compound & symmetry & case & functional & remark & result & measured \\
\hline
Cu$_3$Rh & R-3m & - & PBE & - & atomic volume 13 A^3/atom & - \\
NiZn$_3$Fe$_8$O$_{16}$ & Pmm2 & - & PBE+U & - & magnetic moment per atom 0.1 μB per atom & - \\
LaYAl$_2$O$_6$ & R32 & - & HSE06@PBE & - & theoretical band-gap energy 6.6 eV & - \\
Fe3ZnC & Pm-3m & +0.8% biaxial strain in the (001) plane & PBE & - & theoretical band-gap energy 0.0 eV & - \\
HfZr & P-6m2 & - & LDA & - & mean density of states in a window of roughly ±0.2 eV centred on E$_F$ 0.953 states/eV per atom; Fermi-surface average of v$_F$ 2.968 10⁵ m/s & - \\
Zr$_2$Ti$_2$CN$_3$ & R3m & - & PET-OMAD-S (machine-learned potential) & - & atomic volume 11 A^3/atom & - \\
KAg$_2$PS$_4$ & I-42m & +3% biaxial strain in the (100) plane, other dimensions held & PBE & - & electron effective mass m* 0.24 mₑ & - \\
MnPtIn & P6$_3$/mmc & - & PBE & - & magnetic moment per atom 1.3 μB per atom & - \\
CdZnW2O8 & P2 & +0.8% biaxial strain in the (100) plane & PBE0 & - & theoretical band-gap energy 5.0 eV & - \\
Tb$_3$Fe$_4$Pb$_4$ & Immm & - & PBE & - & a 4.730 Å; unit cell dimension b 7.078 Å; c-axis lattice parameter 14.62 Å & - \\
Rb$_2$CaH$_4$ & I4/mmm & -3% biaxial strain in the (110) plane, other dimensions held & mBJ & - & hole effective mass (harmonic mean over directions) 2.683 mₑ & - \\
CsMgBr3 (cesium magnesium bromide) & P6_3/mmc, no. 194 & - & PBE+D3 & - & theoretical direct band gap 4.117 eV & - \\
Sr$_2$Mg$_2$CoF$_{10}$ & C2/m & - & PBE+U & - & formation energy -3.7 eV/atom & - \\
Hf$_3$Ti$_2$N$_5$ & C2/m & - & PBE & - & theoretical band-gap energy 0.0 eV & - \\
InAlO2 & P63/mmc & - & PBEsol & - & formation energy -2.2 eV/atom & - \\
HfTiNbN$_3$ & Cmcm & - & PBEsol & - & atomic volume 10 A^3/atom & - \\
ScBN$_2$ & P-6m2 & - & rVV10 & - & density 2.360 g/cm^3; mean nearest-neighbour distance 1.842 Å; a 3.190 Å; c-axis lattice parameter 6.690 Å; mean bond length between the Sc site and its 3 nearest neighbours 1.842 Å & - \\
HfTiO$_4$ & Pc & -2.4% biaxial strain in the (001) plane, other dimensions held & PBEsol & - & mean nearest-neighbour distance 1.887 Å; smallest first-neighbour distance of hafnium 2.015 Å; largest Hf–ligand distance in the first coordination shell 2.195 Å & - \\
Sn$_2$PbSi$_5$ & Cmm2 & +2% biaxial strain in the (001) plane & r2SCAN & - & atomic volume 26 A^3/atom & - \\
MgCd2ZnS4 & P3m1 & -1% uniaxial strain along [1-100] & HSE06@PBE & - & theoretical direct band gap 2.442 eV & - \\
Mg$_2$TiGeO$_6$ & R3 & +0.8% uniaxial strain along [0001] & SCAN & - & hole effective mass (harmonic mean over directions) 1.521 mₑ & - \\
InAlPAs & P3m1 & - & PBEsol & - & atomic volume 24 A^3/atom & - \\
Cs2ThF6 & P-62m & - & r2SCAN & - & G$_{VRH}$ 18.27 GPa; Young's modulus (Voigt–Reuss–Hill average) 48.28 GPa; c$_{11}$ 66.91 GPa; c$_{12}$ 36.49 GPa; c$_{13}$ 21.66 GPa & - \\
RuNiGe$_2$ & P2$_1$ & - & PET-OMat-S (machine-learned potential) & - & atomic volume 14 A^3/atom & - \\
Au$_4$InAgSn$_6$ & P3m1 & - & PBE & doubtful: it includes the strain energy of another functional's geometry & formation energy -0.1 eV/atom & - \\
6H-SiC & P6$_3$mc & - & GFN1-xTB (tight binding) & - & theoretical direct band gap 2.996 eV & SiC (3C, F-43m): smallest direct gap = 6.0 eV (298 K) \\
WTi$_3$Si$_4$ & Pmm2 & at 8 GPa & r2SCAN & - & theoretical band-gap energy 0.0 eV & - \\
V$_2$Mo$_2$SSe$_7$ & P3m1 & - & r2SCAN+rVV10 & - & magnetic moment per atom 0.2 μB per atom & - \\
Sc$_4$InGaN$_6$ & C2/m & - & LDA & - & electron effective mass m* 0.47 mₑ & - \\
Na2TaNbO6 & Pmm2 & at 12 GPa & PBEsol & - & atomic volume 12 A^3/atom & - \\
Ba$_2$OsAlSe$_6$ & Fm-3m & - & TPSS & - & formation energy -0.9 eV/atom & - \\
Fe$_4$N & Pm-3m & - & PBE & doubtful & polycrystalline longitudinal elastic wave velocity v$_l$ 6.351 km/s; shear sound speed (polycrystalline) 2.629 km/s; Θ$_D$ (elastic) 399.1 K & - \\